Simulation summary

## monoclinic hafnium(IV) oxide, nearest-neighbor H_i–F_i pair, charge +1, spin 1/2, about C1 symmetry, nucleus: O with 3 Hf at 2.07 to 2.16 Å and 1 O at 2.23 Å, 2.23 Å from the atom with the most spin
r2SCAN on HSE06 geometries results
remark: in a test radical the isotropic part was over 25% off the all-electron value
isotropic ¹⁷O hyperfine coupling a: -62.2 MHz
axial ¹⁷O hyperfine coupling b (A∥ = a + 2b): -37.1 MHz

## alpha-quartz SiO2 in P3221, F on O's site next to Mg on Si's site, charge 0, spin 1/2, about C1 symmetry, nucleus: O with 2 Si at 1.60 to 1.62 Å, 2.56 Å from the atom with the most spin
DFT-HSE06 results
remark: HSE06, which gave the structure, may spread the hole too far
isotropic ¹⁷O hyperfine coupling a: -7.30 MHz
axial ¹⁷O hyperfine coupling b (A∥ = a + 2b): -7.27 MHz
quadrupole coupling eQVzz/h of ¹⁷O: -5.02 MHz
field-gradient asymmetry η: 0.19
net spin on the atom (in its Voronoi cell): 0.037 electrons
net s spin on the atom (in its PAW sphere): 0.001 electrons